Simulation summary

[ωB97M-V//ωB97X-D3(BJ)] gaseous SiFBr2I, name: dibromofluoroiodosilane: Si 3s character of the added electron's orbital in the geometry-optimised anion = 28 %, I 5p character of the added electron's orbital in the geometry-optimised anion = 26 %, Br 4p character of the added electron's orbital in the geometry-optimised anion = 24 %, Si 3p character of the added electron's orbital in the geometry-optimised anion = 15 %, rms radius of the anion orbital holding the extra electron after geometry relaxation = 2.5 Å
[ωB97M-V//ωB97X-D3(BJ)] gaseous SiF3(OH), name: trifluoro(hydroxy)silane (remark: the ion is at best metastable): Si 3s character of the added electron's orbital in the geometry-optimised anion = 33 %, Si 3p character of the added electron's orbital in the geometry-optimised anion = 29 %, F 2p character of the added electron's orbital in the geometry-optimised anion = 18 %, share of the attached electron's orbital in the relaxed anion not accounted for by the isolated atoms' occupied shells = 12 %, rms radius of the anion orbital holding the extra electron after geometry relaxation = 1.8 Å
[ωB97M-V//ωB97X-D3(BJ)] gaseous SiFCl2Br, name: bromodichlorofluorosilane: Si 3s character of the added electron's orbital in the geometry-optimised anion = 30 %, Br 4p character of the added electron's orbital in the geometry-optimised anion = 22 %, Cl 3p character of the added electron's orbital in the geometry-optimised anion = 20 %, Si 3p character of the added electron's orbital in the geometry-optimised anion = 19 %, share of the attached electron's orbital in the relaxed anion not accounted for by the isolated atoms' occupied shells = 5 %, rms radius of the anion orbital holding the extra electron after geometry relaxation = 2.2 Å
[ωB97M-V//ωB97X-D3(BJ)] gaseous SiF2(OiPr), name: difluoro(isopropoxo)silicon: Si 3s character of the added electron's orbital in the geometry-optimised anion = 40 %, Si 3p character of the added electron's orbital in the geometry-optimised anion = 36 %, F 2p character of the added electron's orbital in the geometry-optimised anion = 13 %, rms radius of the anion orbital holding the extra electron after geometry relaxation = 1.7 Å